Simulation summary

r²SCAN with HSE06 band edges run on hexagonal Li2O2 [P63/mmc], C on O's site, in equilibrium with the phases into which the crystal would decompose (remark: further charges may be stable) finished: formation energy with the Fermi level at midgap = 4.65 eV
r²SCAN with HSE06 band edges run on Si(CN2)2 [Pn-3m, no. 224], vacancy on the N sublattice (remark: The perfect crystal gains by a distortion that a defect or a carrier set off in another calculation, so it is probably unstable at 0 K, and these numbers are for the undistorted form; From another starting structure this defect rearranged the whole cell, so a lower form exists, its energies are upper limits, and its levels may be wrong) finished: ε(+/0) − E_v = 2.90 eV, E_c − ε(+/0) = 2.66 eV, ε(0/−) − E_v = 4.15 eV, E_c − ε(0/−) = 1.41 eV
r²SCAN with HSE06 band edges run on wurtzite BP, Si substitutional on P finished: ε(0/−) − E_v = 0.08 eV, E_c − ε(0/−) = 1.63 eV
DFT (r2SCAN) run on spinel Sn3N4 [Fd-3m, no. 227], hole trapped by its own lattice distortion (remark: no self-trapped carrier was found) finished: energy gain of the trapped state over the delocalized state = 0.00 eV